Simulation summary

We ran GGA-PBEsol on grain-boundary diffusion of Co along the (20-21)[1-210] symmetric tilt boundary of hcp Ru (remark: the same calculation in r2SCAN missed its lab check) and found that its activation energy for diffusion along [1-210] (including any defect formation energy) is 3.55 eV, its activation energy for diffusion along [10-1-4] (including any defect formation energy) is 4.61 eV, its activation energy difference relative to bulk diffusion, along the easiest direction is -1.64 eV and its Qgb − Qv + E_seg (minimum over directions, E_seg < 0 for segregation) is -1.98 eV.
When P diffusion along the Σ5 (210)[001] symmetric tilt grain boundary in fcc Rh is calculated with RPBE (remark: the same calculation in r2SCAN missed its lab check), the activation energy for diffusion along [001] (including any defect formation energy) is 1.29 eV, the activation energy for diffusion along [1-20] (including any defect formation energy) is 1.55 eV, the activation energy difference relative to bulk diffusion, along the easiest direction is -0.61 eV and the Qgb − Qv + E_seg (minimum over directions, E_seg < 0 for segregation) is -2.45 eV.